DFT results

According to vdW-DF-C09, tetragonal MgAg2GeO4 [I-4] has a ΔHf of -1.4 eV atom⁻¹.
At the DFT (r2SCAN) level, a sulfur-on-carbon substitution (S_C) in Ta2GaC MAX phase [P63/mmc] (1 out of 8) shows a density of electronic states g(E) within roughly 0.4 eV on either side of the Fermi level of 0.387 states/eV per atom.
According to DFT-PBEsol, the (110) surface plane of tetragonal ZnHfN2 [I-42d] (5.0 Å thin film) has an E_vac − E_CBM of 2.7 eV.
At the r2SCAN+rVV10 level, the (10-10) surface plane of trigonal Rb2LiCrI6 [P-3m1] (20.5 Å thin film) shows an E_vac − E_CBM of 4.1 eV.
At the HSE12s level, tetragonal HfZr2Ag [P4/mmm] (remark: doubtful) shows a ⟨vF⟩ of 2.834 10⁵ m/s.
According to PET-OMat-S (machine-learned potential), an aluminum-on-niobium substitution (Al_Nb) in rhombohedral Zr3NbTe8 [R-3m] (1 out of 4) (remark: doubtful: it includes the strain energy of another functional's geometry) has a substitutional energy of 0.8 eV.
At the PET-OMat-S (machine-learned potential) level, orthorhombic ScZr2In3 [Cmmm] (remark: without LO-TO splitting) shows a top zone-centre optical mode of 206 cm^-1.
At the DFT (r2SCAN) level, orthorhombic Sr2Au2Ge3 [Cmcm] shows a volume of 23 A^3/atom.
According to DFT (LDA), a neutral vacant iron site (Va_Fe) in orthorhombic UFe2B6 [Immm] (simulation box of 27 atoms) has a density of electronic states g(E) within roughly 0.4 eV on either side of the Fermi level of 0.754 states/eV per atom, a total magnetization of the cell of 0.000 μB and a maximum site-projected spin moment of 0.000 μB.
At the evGW0@PBEsol level, a silicon-on-oxygen substitution (Si_O) (next to 1 In and 2 Ta) in wolframite InTaO4 [P2/c] (1 out of 16) (remark: doubtful) shows a calculated maximum gap around the Fermi energy of 2.194 eV.
According to HSE03, a titanium-on-yttrium substitution (Ti_Y) in trigonal YNiIn [P31m] (1 out of 9) has a density of electronic states g(E) within roughly 0.4 eV on either side of the Fermi level of 0.551 states/eV per atom.
At the DFT-PBEsol level, Sb substituting for Pt (6-fold site) in Pt3Se4 [I41/amd] (1 in 12) shows a density of electronic states g(E) within roughly 0.4 eV on either side of the Fermi level of 0.388 states/eV per atom.